Relaxed structures from a DFT study of an O vacancy near the interface of orthorhombic HfO2(100) on amorphous SiO2

They can include metastable forms and reference structures, such as a clean host or a free molecule. Learned potentials proposed many of the starting structures, and made any amorphous part.

A periodic cell (Hf50O173Si37, charge +2), relaxed in HSE06:
260
Lattice="11.2608 0 0 0.0512 11.2991 0 0 0 25.829" pbc="T T T"
O 9.667 7.994 0.008
O 6.699 1.115 0.108
O 2.903 6.015 0.136
O 11.179 10.263 0.065
O 4.968 7.648 0.183
O 7.268 8.843 0.246
O 9.273 1.917 0.309
O 0.365 6.795 0.322
O 4.898 4.155 0.405
O 2.481 10.929 0.375
Hf 9.113 4.128 0.948
Hf 1.111 4.99 0.941
Hf 2.42 1.862 0.987
Hf 3.541 9.239 0.959
Hf 4.665 5.889 1.238
Hf 11.249 8.598 1.191
Hf 6.861 10.705 1.174
Hf 10.437 0.63 1.436
Hf 5.9 2.816 1.362
Hf 8.226 7.391 1.396
O 8.781 10.707 1.729
O 10.903 3.708 1.863
O 6.578 6.223 1.882
O 1.86 8.485 1.891
O 4.165 1.777 2.091
O 7.66 3.349 2.421
O 5.387 10.093 2.385
O 0.958 1.123 2.491
O 2.043 3.443 2.478
O 6.519 1.012 2.628
O 8.889 5.59 2.58
O 3.225 5.682 2.609
O 9.902 7.928 2.561
O 4.168 7.959 2.614
O 10.999 10.221 2.692
O 0.745 6.179 2.947
O 5.294 4.088 3.001
O 7.504 8.625 2.994
O 3.032 10.778 3.041
O 9.772 1.651 3.12
Hf 4.732 0.343 3.525
Hf 0.281 2.84 3.625
Hf 7.065 5.11 3.635
Hf 2.426 7.39 3.602
Hf 9.239 9.666 3.719
Hf 3.432 4.235 3.92
Hf 7.922 1.817 3.99
Hf 10.295 6.293 4.018
Hf 5.677 8.493 3.954
Hf 1.261 10.873 3.992
O 5.802 6.487 4.479
O 1.302 8.832 4.542
O 8.031 11.077 4.512
O 10.416 4.246 4.573
O 7.273 3.551 5.035
O 9.544 8.075 5.044
O 5.07 10.235 4.995
O 0.48 1.292 5.088
O 1.953 3.323 5.144
O 2.697 5.804 5.068
O 5.987 1.306 5.183
O 8.457 5.789 5.194
O 3.918 8.022 5.23
O 10.66 10.344 5.258
O 4.646 4.235 5.643
O 2.631 11.22 5.608
O 9.076 2.015 5.747
O 0.199 6.541 5.725
O 6.945 8.791 5.675
Hf 6.788 10.857 6.246
Hf 9.055 4.066 6.3
Hf 4.544 6.307 6.277
Hf 0.045 8.612 6.281
Hf 2.178 1.751 6.474
Hf 10.241 0.617 6.625
Hf 5.816 2.889 6.636
Hf 8.081 7.388 6.589
Hf 3.617 9.637 6.581
Hf 1.326 5.103 6.655
O 4.084 1.789 7.112
O 10.908 3.914 7.144
O 6.388 6.191 7.088
O 1.896 8.586 7.137
O 8.594 10.764 7.144
O 3.112 5.628 7.643
O 9.847 7.918 7.631
O 5.351 10.205 7.603
O 0.741 1.098 7.658
O 7.586 3.432 7.696
O 8.743 5.647 7.81
O 4.237 7.94 7.813
O 10.949 10.167 7.817
O 6.467 1.16 7.868
O 1.93 3.364 7.949
O 0.752 6.223 8.302
O 7.476 8.5 8.314
O 3.009 10.858 8.285
O 9.691 1.748 8.405
O 5.21 3.944 8.38
Hf 4.705 0.641 8.913
Hf 6.909 5.189 8.898
Hf 2.483 7.392 8.861
Hf 9.146 9.687 8.877
Hf 0.129 2.867 8.989
Hf 10.151 6.395 9.182
Hf 1.189 10.755 9.174
Hf 7.861 1.909 9.333
Hf 5.66 8.652 9.273
Hf 3.401 4.003 9.353
O 1.18 8.71 9.638
O 5.648 6.561 9.654
O 10.25 4.334 9.811
O 3.478 1.937 9.938
O 8.168 11.203 9.886
O 0.578 1.204 10.126
O 2.7 5.803 10.22
O 9.539 8.128 10.215
O 5.115 10.433 10.181
O 10.628 10.329 10.346
O 7.253 3.696 10.382
O 8.361 5.944 10.367
O 3.848 8.156 10.48
O 6.115 1.45 10.553
O 1.578 3.515 10.616
O 6.944 8.912 10.923
O 4.614 4.278 11.021
O 11.247 6.528 10.991
O 9.096 2.188 11.107
O 2.236 10.802 11.087
Hf 4.417 6.377 11.413
Hf 0.099 8.618 11.434
Hf 2.147 1.542 11.507
Hf 8.979 4.252 11.488
Hf 6.685 10.92 11.617
Hf 9.965 0.411 11.678
Hf 8.18 7.532 11.83
Hf 1.212 5.245 11.853
Hf 5.87 3.037 12.099
O 6.332 6.336 12.124
O 1.802 8.187 12.257
Hf 3.317 9.456 12.309
O 10.798 3.964 12.493
O 8.419 11.036 12.515
O 0.284 1.473 12.616
O 2.997 5.779 12.804
O 3.46 0.988 12.917
O 8.735 5.784 12.95
O 9.851 8.151 12.864
O 10.953 10.271 12.911
O 5.154 10.347 13.025
O 6.069 1.248 13.068
O 4.581 7.719 13.118
O 1.886 3.266 13.246
O 7.446 3.788 13.187
Si 0.274 2.867 13.416
Si 6.059 7.197 13.543
O 7.245 8.24 13.511
O 4.521 3.4 13.551
Si 4.777 0.497 13.744
O 0.798 5.819 13.761
Si 10.31 9.241 14.008
Si 7.785 5.136 14.124
O 2.701 9.832 14.154
Si 2.278 6.094 14.306
Si 3.156 3.482 14.373
O 6.439 5.977 14.578
O 0.324 8.675 14.798
O 10.985 2.673 14.865
O 9.187 9.594 15.105
O 2.891 4.861 15.155
O 2.557 7.412 15.161
Si 1.887 8.89 15.171
O 4.756 0.659 15.364
O 2.851 2.315 15.448
O 8.678 4.981 15.446
O 0.394 0.289 15.972
Si 11.03 1.752 16.196
Si 4.094 1.802 16.347
O 9.496 7.346 16.403
O 5.034 3.13 16.497
O 9.483 1.546 16.596
Si 9.201 8.932 16.604
Si 9.392 5.764 16.69
O 1.816 9.498 16.681
O 10.784 5.006 17.016
Si 0.591 10.451 17.142
O 0.56 2.625 17.297
O 7.468 3.064 17.274
O 7.778 9.143 17.391
O 10.444 9.652 17.374
Si 6.012 3.573 17.709
Si 8.664 2.166 17.837
O 3.676 1.37 17.856
Si 11.052 3.81 18.09
O 6.068 5.148 18.101
O 8.605 5.565 18.064
O 0.937 11.268 18.496
O 8.032 0.957 18.683
O 9.699 3.102 18.669
Si 7.079 8.904 18.86
O 5.535 2.753 19.014
Si 7.309 5.8 18.955
O 7.28 7.366 19.25
O 5.471 9.078 19.151
Si 4.243 1.842 19.322
O 0.682 4.324 19.306
O 1.312 6.886 19.678
O 7.829 9.91 19.879
Si 8.449 0.069 19.958
Si 0.361 10.929 19.966
O 10.08 11.271 20.048
O 4.708 0.544 20.137
O 0.556 9.351 20.107
Si 1.165 5.421 20.349
O 3.292 2.649 20.381
O 7.456 5.054 20.373
O 3.098 8.733 20.39
Si 1.575 8.218 20.561
Si 4.704 8.791 20.567
O 2.605 5.066 20.959
O 1.034 0.465 21.134
O 5.076 4.362 21.181
O 7.992 0.854 21.269
O 5.202 7.428 21.297
Si 3.576 3.888 21.417
Si 6.586 4.61 21.648
O 0.159 5.52 21.624
Si 4.713 0.171 21.712
O 5.093 9.903 21.685
O 1.125 7.907 22.095
O 7.229 3.257 22.223
O 3.3 0.412 22.408
Si 7.253 1.667 22.4
Si 1.73 0.655 22.556
O 5.767 1.061 22.551
O 6.509 5.758 22.796
Si 0.46 6.599 22.791
Si 5.483 7.008 22.828
O 3.432 3.648 23.032
O 1.468 2.11 23.221
O 4.103 6.689 23.603
O 10.374 6.766 23.664
O 6.203 8.2 23.694
O 1.241 10.886 23.669
O 8.12 1.44 23.761
O 1.609 6.159 23.837
Si 2.598 2.843 24.156
Si 2.83 6.914 24.589
O 3.421 1.786 25.06
O 2.66 8.446 25.11
Si 7.917 1.957 25.24
Si 10.173 6.449 25.244
Si 5.911 8.671 25.181
Si 1.162 11.093 25.243
O 1.917 3.567 25.52
O 10.669 4.8 25.523
O 7.439 3.45 25.635
O 5.231 10.09 25.586
O 0.624 1.256 25.801
O 8.636 5.898 25.812

A periodic cell (Hf50O173Si37, charge +1, net moment 1 μB), relaxed in HSE06:
260
Lattice="11.2608 0 0 0.0512 11.2991 0 0 0 25.829" pbc="T T T"
O 9.661 7.985 0.015
O 6.722 1.091 0.141
O 11.181 10.236 0.054
O 2.893 6.02 0.151
O 4.965 7.649 0.199
O 9.285 1.92 0.3
O 0.361 6.787 0.322
O 7.262 8.851 0.253
O 4.893 4.159 0.415
O 2.469 10.922 0.388
Hf 1.104 4.982 0.946
Hf 2.414 1.842 0.965
Hf 9.101 4.125 0.951
Hf 3.555 9.263 1.013
Hf 11.254 8.586 1.202
Hf 6.83 10.691 1.238
Hf 4.648 5.887 1.264
Hf 10.433 0.619 1.432
Hf 5.901 2.808 1.352
Hf 8.211 7.388 1.4
O 8.771 10.715 1.748
O 4.218 1.671 1.885
O 10.897 3.716 1.855
O 6.57 6.205 1.882
O 1.865 8.472 1.895
O 7.676 3.341 2.419
O 5.326 10.107 2.408
O 0.943 1.11 2.462
O 2.048 3.399 2.475
O 3.229 5.616 2.638
O 8.876 5.595 2.578
O 4.165 7.921 2.621
O 9.889 7.92 2.562
O 6.498 1.021 2.689
O 10.999 10.207 2.685
O 0.739 6.158 2.941
O 5.301 4.027 3.023
O 7.48 8.659 2.974
O 9.777 1.645 3.112
O 3.03 10.777 3.069
Hf 4.667 0.476 3.585
Hf 0.278 2.84 3.614
Hf 7.05 5.106 3.64
Hf 2.426 7.346 3.605
Hf 9.241 9.669 3.715
Hf 7.932 1.819 4.002
Hf 3.434 4.142 3.969
Hf 10.284 6.287 4.016
Hf 5.649 8.548 3.956
Hf 1.265 10.862 3.988
O 10.363 4.236 4.544
O 5.808 6.506 4.474
O 1.274 8.788 4.517
O 8.061 11.075 4.527
O 0.503 1.296 5.047
O 7.279 3.557 5.044
O 9.539 8.077 5.045
O 5.056 10.296 5.012
O 2.727 5.811 5.087
O 6.077 1.302 5.242
O 1.81 3.454 5.2
O 8.45 5.8 5.195
O 3.925 8.047 5.229
O 10.668 10.345 5.256
O 4.652 4.248 5.682
O 0.19 6.524 5.723
O 6.935 8.799 5.672
O 2.508 11.107 5.701
O 9.108 2.022 5.752
Hf 9.066 4.071 6.29
Hf 4.551 6.321 6.266
Hf 0.064 8.605 6.265
Hf 6.808 10.859 6.257
Hf 2.227 1.771 6.374
Hf 10.28 0.622 6.614
Hf 5.823 2.878 6.636
Hf 1.351 5.101 6.643
Hf 8.083 7.396 6.584
Hf 3.63 9.637 6.599
O 4.098 1.748 7.127
O 6.395 6.198 7.094
O 1.906 8.546 7.133
O 10.908 3.934 7.151
O 8.619 10.779 7.158
O 0.791 1.117 7.614
O 9.857 7.925 7.627
O 5.379 10.2 7.625
O 7.598 3.429 7.696
O 3.131 5.631 7.657
O 8.747 5.657 7.81
O 4.253 7.937 7.824
O 10.977 10.17 7.809
O 6.483 1.158 7.904
O 1.962 3.364 7.93
O 0.763 6.225 8.32
O 7.491 8.513 8.317
O 3.048 10.806 8.34
O 9.72 1.742 8.411
O 5.225 3.933 8.395
Hf 4.718 0.635 8.924
Hf 6.917 5.19 8.889
Hf 2.49 7.39 8.857
Hf 9.173 9.691 8.868
Hf 0.159 2.869 8.957
Hf 10.165 6.393 9.171
Hf 1.209 10.761 9.156
Hf 7.882 1.911 9.329
Hf 3.41 4.01 9.342
Hf 5.673 8.659 9.274
O 1.196 8.715 9.642
O 5.664 6.564 9.662
O 10.265 4.33 9.81
O 8.213 11.209 9.918
O 3.501 1.941 9.951
O 0.61 1.208 10.101
O 2.714 5.805 10.228
O 9.554 8.129 10.214
O 5.134 10.432 10.206
O 10.651 10.33 10.341
O 7.265 3.696 10.382
O 8.373 5.944 10.367
O 3.863 8.16 10.494
O 6.141 1.448 10.572
O 1.591 3.52 10.606
O 6.963 8.914 10.931
O 4.627 4.282 11.026
O 11.256 6.531 10.995
O 9.103 2.193 11.118
O 2.246 10.804 11.095
Hf 4.433 6.377 11.413
Hf 0.114 8.623 11.426
Hf 2.157 1.542 11.495
Hf 8.995 4.254 11.477
Hf 6.699 10.921 11.63
Hf 9.953 0.407 11.662
Hf 1.224 5.247 11.841
Hf 8.195 7.53 11.821
Hf 5.883 3.037 12.088
O 6.349 6.336 12.128
O 1.812 8.195 12.267
Hf 3.33 9.459 12.296
O 10.808 3.969 12.491
O 8.429 11.04 12.542
O 0.284 1.474 12.597
O 3.005 5.782 12.804
O 3.464 0.992 12.922
O 9.86 8.153 12.862
O 10.956 10.278 12.908
O 8.75 5.783 12.951
O 5.162 10.35 13.036
O 6.076 1.253 13.08
O 4.596 7.715 13.127
O 1.891 3.266 13.239
O 7.452 3.788 13.189
Si 0.279 2.863 13.401
Si 6.075 7.198 13.543
O 7.262 8.239 13.515
O 4.529 3.401 13.552
Si 4.78 0.502 13.744
O 0.803 5.823 13.755
Si 10.312 9.248 14
Si 7.794 5.135 14.118
O 2.713 9.834 14.154
Si 2.282 6.097 14.299
Si 3.16 3.487 14.363
O 6.454 5.979 14.582
O 0.324 8.688 14.801
O 10.992 2.67 14.853
O 9.188 9.593 15.104
O 2.893 4.863 15.15
O 2.554 7.413 15.163
Si 1.891 8.895 15.161
O 4.758 0.666 15.367
O 2.848 2.323 15.443
O 8.682 4.978 15.448
O 0.386 0.291 15.967
Si 11.025 1.755 16.185
Si 4.092 1.812 16.338
O 9.492 7.346 16.409
O 5.028 3.143 16.495
O 9.475 1.555 16.584
Si 9.198 8.933 16.601
Si 9.387 5.763 16.691
O 1.818 9.503 16.676
O 10.78 5.009 17.026
Si 0.589 10.45 17.133
O 0.549 2.625 17.295
O 7.462 3.075 17.266
O 7.777 9.143 17.396
O 10.442 9.651 17.371
Si 6.006 3.586 17.703
O 3.674 1.38 17.848
Si 8.653 2.169 17.826
Si 11.042 3.806 18.093
O 6.064 5.16 18.101
O 8.6 5.567 18.069
O 0.93 11.268 18.489
O 8.013 0.961 18.668
O 9.687 3.098 18.666
Si 7.068 8.906 18.861
O 5.532 2.766 19.008
Si 7.305 5.804 18.962
O 5.456 9.066 19.15
Si 4.241 1.853 19.312
O 0.664 4.313 19.319
O 7.283 7.371 19.259
O 1.276 6.882 19.669
Si 8.429 0.081 19.95
O 7.797 9.926 19.881
Si 0.342 10.922 19.952
O 10.058 11.264 20.019
O 4.715 0.555 20.123
O 0.535 9.344 20.084
Si 1.156 5.418 20.35
O 3.282 2.659 20.361
O 7.444 5.053 20.378
O 3.079 8.715 20.374
Si 1.551 8.213 20.55
Si 4.683 8.786 20.567
O 2.617 5.084 20.917
O 0.999 0.449 21.131
O 5.071 4.349 21.196
O 7.99 0.877 21.259
O 5.189 7.434 21.309
Si 3.561 3.894 21.407
O 0.174 5.509 21.641
Si 4.694 0.183 21.699
Si 6.577 4.613 21.66
O 5.054 9.911 21.677
O 1.1 7.913 22.082
O 7.225 3.262 22.236
O 3.275 0.449 22.366
Si 7.245 1.669 22.407
Si 1.703 0.66 22.548
O 5.758 1.06 22.539
O 6.503 5.769 22.797
Si 0.459 6.603 22.802
Si 5.474 7.018 22.845
O 3.375 3.658 23.01
O 1.405 2.122 23.178
O 4.099 6.689 23.618
O 10.368 6.765 23.666
O 6.188 8.215 23.704
O 1.254 10.878 23.662
O 8.103 1.422 23.765
O 1.616 6.188 23.842
Si 2.535 2.844 24.13
Si 2.832 6.935 24.616
O 3.349 1.756 24.988
O 2.671 8.464 25.128
Si 5.9 8.679 25.2
Si 1.162 11.075 25.24
Si 7.92 1.936 25.252
Si 10.164 6.445 25.25
O 1.894 3.572 25.502
O 10.659 4.8 25.516
O 7.434 3.432 25.625
O 5.222 10.096 25.605
O 0.607 1.237 25.773
O 8.623 5.895 25.808

A periodic cell (Hf50O173Si37), relaxed in HSE06:
260
Lattice="11.2608 0 0 0.0512 11.2991 0 0 0 25.829" pbc="T T T"
O 9.656 7.98 0.019
O 11.176 10.224 0.047
O 6.716 1.085 0.163
O 2.885 6.018 0.158
O 4.953 7.65 0.218
O 9.279 1.916 0.293
O 0.354 6.777 0.324
O 7.251 8.856 0.265
O 4.877 4.154 0.431
O 2.458 10.922 0.397
Hf 2.4 1.842 0.961
Hf 9.086 4.123 0.953
Hf 1.099 4.97 0.959
Hf 3.561 9.292 1.075
Hf 11.259 8.579 1.204
Hf 4.626 5.883 1.291
Hf 6.804 10.688 1.275
Hf 10.422 0.613 1.433
Hf 5.888 2.8 1.363
Hf 8.2 7.389 1.404
O 4.214 1.637 1.837
O 8.759 10.719 1.761
O 10.875 3.712 1.852
O 6.562 6.196 1.88
O 1.866 8.451 1.898
O 0.934 1.102 2.444
O 7.676 3.33 2.416
O 2.019 3.398 2.436
O 5.302 10.068 2.402
O 8.863 5.596 2.577
O 4.157 7.881 2.638
O 9.886 7.914 2.56
O 6.457 1.024 2.729
O 3.21 5.568 2.651
O 11.001 10.201 2.679
O 0.725 6.14 2.938
O 5.306 4.011 3.034
O 7.477 8.661 2.978
O 9.771 1.634 3.109
O 3.032 10.735 3.053
Hf 4.582 0.562 3.639
Hf 0.28 2.835 3.607
Hf 7.04 5.105 3.642
Hf 2.418 7.304 3.61
Hf 9.246 9.667 3.712
Hf 7.926 1.811 4.007
Hf 3.44 4.058 4.001
Hf 10.274 6.279 4.016
Hf 5.633 8.573 3.955
Hf 1.273 10.863 3.983
O 10.334 4.226 4.528
O 5.813 6.512 4.477
O 1.261 8.764 4.503
O 8.07 11.065 4.53
O 0.492 1.291 5.028
O 7.275 3.556 5.042
O 9.533 8.075 5.045
O 5.044 10.325 5.018
O 2.736 5.809 5.106
O 1.736 3.505 5.206
O 8.444 5.801 5.198
O 3.929 8.056 5.233
O 10.672 10.339 5.249
O 6.129 1.293 5.285
O 4.653 4.259 5.703
O 0.181 6.516 5.721
O 6.925 8.799 5.675
O 2.452 11.045 5.734
O 9.117 2.021 5.753
Hf 0.076 8.6 6.25
Hf 2.293 1.775 6.271
Hf 9.069 4.066 6.28
Hf 4.553 6.328 6.256
Hf 6.821 10.853 6.261
Hf 10.313 0.627 6.6
Hf 5.815 2.866 6.627
Hf 1.364 5.105 6.641
Hf 8.084 7.398 6.579
Hf 3.638 9.636 6.603
O 6.396 6.205 7.099
O 1.913 8.521 7.129
O 4.106 1.727 7.157
O 10.902 3.952 7.155
O 8.634 10.786 7.163
O 0.819 1.129 7.587
O 9.862 7.927 7.623
O 5.394 10.2 7.638
O 7.598 3.427 7.691
O 3.145 5.639 7.67
O 8.745 5.66 7.81
O 4.262 7.941 7.833
O 10.993 10.17 7.798
O 6.492 1.155 7.93
O 1.98 3.379 7.914
O 0.769 6.232 8.33
O 7.5 8.521 8.321
O 9.733 1.744 8.41
O 5.231 3.932 8.402
O 3.069 10.778 8.363
Hf 4.723 0.632 8.931
Hf 0.183 2.868 8.923
Hf 6.918 5.189 8.879
Hf 2.495 7.395 8.853
Hf 9.19 9.694 8.855
Hf 1.218 10.778 9.131
Hf 10.171 6.392 9.16
Hf 7.894 1.914 9.319
Hf 3.413 4.018 9.328
Hf 5.681 8.665 9.271
O 1.208 8.727 9.64
O 5.674 6.569 9.667
O 10.278 4.328 9.808
O 8.236 11.213 9.934
O 3.514 1.946 9.961
O 0.625 1.215 10.089
O 2.722 5.81 10.232
O 9.563 8.132 10.21
O 5.143 10.43 10.224
O 10.664 10.336 10.33
O 7.273 3.697 10.379
O 8.379 5.946 10.365
O 3.872 8.164 10.505
O 6.156 1.448 10.584
O 1.599 3.525 10.6
O 6.973 8.917 10.938
O 4.635 4.287 11.029
O 11.264 6.538 10.993
O 9.105 2.198 11.125
O 2.255 10.811 11.095
Hf 4.445 6.378 11.411
Hf 0.124 8.631 11.412
Hf 2.164 1.547 11.484
Hf 9.008 4.256 11.463
Hf 9.949 0.409 11.647
Hf 6.71 10.924 11.634
Hf 1.231 5.25 11.827
Hf 8.205 7.53 11.812
Hf 5.892 3.039 12.076
O 6.362 6.335 12.131
O 1.816 8.208 12.272
Hf 3.339 9.466 12.278
O 10.815 3.976 12.488
O 0.284 1.476 12.588
O 8.438 11.046 12.555
O 3.008 5.788 12.801
O 3.466 1.001 12.926
O 9.869 8.156 12.857
O 10.96 10.285 12.9
O 8.762 5.783 12.95
O 5.166 10.354 13.041
O 6.081 1.258 13.088
O 4.607 7.713 13.133
O 1.896 3.269 13.235
O 7.456 3.788 13.19
Si 0.284 2.865 13.39
Si 6.087 7.2 13.542
O 7.275 8.239 13.517
O 4.537 3.406 13.554
Si 4.782 0.509 13.741
O 0.806 5.829 13.748
Si 10.315 9.255 13.988
Si 7.803 5.136 14.11
O 2.724 9.84 14.15
Si 2.282 6.104 14.29
Si 3.164 3.496 14.353
O 6.467 5.982 14.585
O 11.001 2.677 14.848
O 0.324 8.704 14.803
O 2.893 4.87 15.145
O 9.19 9.593 15.1
O 2.55 7.418 15.162
Si 1.896 8.904 15.15
O 4.759 0.673 15.368
O 2.85 2.336 15.442
O 8.688 4.978 15.448
O 0.386 0.297 15.962
Si 11.029 1.763 16.177
Si 4.092 1.821 16.332
O 9.492 7.346 16.416
O 5.031 3.15 16.498
O 9.478 1.563 16.58
Si 9.2 8.935 16.595
Si 9.387 5.763 16.691
O 1.821 9.512 16.67
O 10.781 5.012 17.032
Si 0.59 10.454 17.125
O 0.551 2.629 17.293
O 7.465 3.078 17.27
O 7.779 9.145 17.397
O 10.442 9.656 17.366
Si 6.009 3.588 17.706
O 3.672 1.389 17.842
Si 8.657 2.171 17.824
Si 11.044 3.807 18.096
O 6.066 5.16 18.11
O 8.6 5.564 18.07
O 0.921 11.278 18.481
O 8.02 0.961 18.666
O 9.69 3.097 18.668
Si 7.067 8.905 18.861
O 5.537 2.762 19.009
Si 7.309 5.804 18.968
O 5.455 9.053 19.151
Si 4.24 1.854 19.307
O 0.66 4.31 19.326
O 7.293 7.372 19.261
O 1.271 6.877 19.667
O 7.786 9.931 19.882
Si 0.34 10.92 19.945
Si 8.426 0.083 19.952
O 10.053 11.25 20.021
O 4.707 0.55 20.111
O 0.543 9.341 20.056
O 3.284 2.661 20.355
O 7.445 5.059 20.387
Si 1.157 5.417 20.356
O 3.079 8.702 20.378
Si 1.546 8.21 20.546
Si 4.684 8.778 20.573
O 2.626 5.086 20.904
O 0.994 0.439 21.127
O 5.073 4.346 21.199
O 7.99 0.885 21.258
O 5.194 7.435 21.323
Si 3.561 3.894 21.407
Si 4.686 0.184 21.69
Si 6.576 4.617 21.67
O 0.184 5.507 21.651
O 5.053 9.914 21.671
O 1.075 7.923 22.072
O 7.228 3.264 22.238
O 3.266 0.449 22.35
Si 7.239 1.671 22.411
Si 1.694 0.658 22.548
O 5.748 1.07 22.521
O 6.5 5.772 22.806
Si 0.458 6.611 22.812
Si 5.469 7.023 22.866
O 3.361 3.657 23.003
O 1.39 2.127 23.153
O 4.094 6.692 23.628
O 10.363 6.762 23.669
O 6.178 8.22 23.722
O 1.253 10.876 23.66
O 8.08 1.41 23.773
O 1.622 6.214 23.841
Si 2.513 2.843 24.122
Si 2.832 6.954 24.64
O 3.321 1.745 24.964
O 2.671 8.479 25.143
Si 5.882 8.684 25.222
Si 1.157 11.066 25.244
Si 7.906 1.928 25.264
Si 10.157 6.439 25.258
O 1.877 3.575 25.483
O 10.647 4.795 25.514
O 7.419 3.426 25.62
O 5.21 10.104 25.614
O 0.594 1.231 25.76
O 8.611 5.894 25.807
